First-principles data

Crystal & Symmetry & System & Method & Remark & Result \\
\hline
SrYAgSe$_3$ & C2/m & neutral Ar in an interstitial position (Ar$_{\mathrm{i}}$), pure-element reservoirs, 36-atom supercell & PBEsol & - & ΔE$_f$ 1.98 eV \\
In4AlN3P2 & R3m & - & PET-OMat-S (machine-learned potential) & - & polycrystalline shear modulus in the Voigt-Reuss-Hill approximation 31.86 GPa; Hill-averaged Young's modulus 85.24 GPa; C$_{11}$ 119.7 GPa; C$_{12}$ 68.42 GPa; C$_{13}$ 58.61 GPa; C$_{33}$ 187.9 GPa \\
BaTiRhP2(100) surface & No. 119 & t_film = 5.9 Å & PBEsol & - & avg. NN distance r$_{NN}$ 2.524 Å; slab thickness between the outermost nuclei 4.287 Å; separation of the closest pair of atoms 2.286 Å \\
MgYAu4Zn2 & - & (11-20) film, about 9 Å thick, with Ag for the outermost Au & HISS & - & DOS near E$_F$ (about ±0.2 eV) 0.387 states/eV per atom \\
hexagonal gallium telluride & - & substitutional Fe on the Ga site (Fe$_{\mathrm{Ga}}$), 1 in every 16 substituted & rVV10 & - & DOS near E$_F$ (about ±0.4 eV) 0.180 states/eV per atom; electron spin polarization in an energy window around E$_F$ -30.33 %; net spin magnetization integrated over the cell 3.395 μ_B; largest local spin magnetic moment μ$_{spin}$ 2.866 μ_B \\
Mo2SSe2Te & P-6m2 & neutral Mo-on-Se antisite (site 1 of 2), 36-atom cell & N12 & doubtful: the moment doesn't fit the electron count, so bands are partly filled on this k-mesh & net spin magnetization integrated over the cell 1.302 μ_B; largest local spin magnetic moment μ$_{spin}$ 0.686 μ_B \\
Fe$_2$Pd$_8$Al & C2/m & - & r²SCAN & - & volume per atom 14.4 Å^3/atom \\
Co3Pd & P4/mmm & Au substituting for Pd, 1 in 8 & PBEsol & - & cell parameter a 2.575 Å; cell parameter along the c axis 7.031 Å; doped-site bond distance d$_{avg}$, averaged over the 12 nearest neighbours 2.636 Å; change in average atomic volume 0.654 % \\